Calculated properties

Within B3LYP, a P atom occupying a Te lattice site in K₃SbTe₄ in I4̄3m (1 in every 16 substituted) is found to have a net spin magnetic moment per cell of 1 μ_B and a largest local magnetic moment (spin contribution) of 0.328 μ_B.
PbSb2O6-type CaSb₂O₆(112̄0) surface (slab thickness = 10.5 Å) was studied in revTPSS (remark: doubtful: it includes the strain energy of another functional's geometry), where its E_surf equals 1.36 J/m2.
A neutral missing Ge atom (site 1 of 3) in ordered Ge₀.₃₇₅Si₀.₆₂₅ in Cm (32-atom simulation cell) was studied in GGA-PBEsol, where its mean radial displacement of the defect's first coordination shell (positive outward) equals -0.633 angstrom and its maximum host-atom displacement Δr_max equals 2.288 angstrom.
Within HSE, a sheet of β-GaSe in P63/mmc (2 layers) is found to have an electron affinity of 3.55 eV. Experimentally, GaSe (phase not stated) has an electron affinity of 3.35 eV.
Within PBE+D3(BJ), ordered Sn₀.₂₅Si₁.₂₅Ge₀.₅C in P3m1 is found to have a density of electronic states g(E) within roughly 0.4 eV on either side of the Fermi level of 0.166 states/eV per atom.
Y2Mn2O7 in Fd-3m was studied in GGA-PBE, where its calculated largest energy gap near the Fermi level equals 1.206 eV and its calculated occupied-unoccupied gap equals 1.206 eV.
Cs₂Te(010) surface in Pnma (slab thickness = 8.6 Å) was studied in GGA-PBEsol, where its nearest-neighbor distance averaged over all atoms equals 3.606 angstrom, its slab thickness between the outermost nuclei equals 6.955 angstrom and its closest atom–atom distance equals 3.555 angstrom.
The (100) surface of monoclinic GaAlO3 in C2/m (17.5 Å film) was studied in SevenNet-0 (machine-learned potential), where its E_surf equals 0.61 J/m2.